{"compound": "the reaction SiCl4* → SiCl3* + Cl* on Si-terminated tetragonal MoSi2(112) precovered with 8.1 CO per nm²", "system": "1.24 nm² cell", "method": "rev-vdW-DF2", "remark": "the layer has a lower arrangement that the search missed; the surface itself rearranges; counts from the reactant's rearranged layer; the top may be too high, as its layer is in a higher form than the reactant's; may include a further rebuilding of the surface", "chlorine-silicon distance in the activated complex (bond being broken) [angstrom]": 2.13, "ν_imag of the transition state (magnitude, slab frozen) [cm^-1]": 120, "q_ads(TS), net Bader charge [e]": -0.10, "zero-point vibrational energy correction to the forward reaction barrier [eV]": -0.02}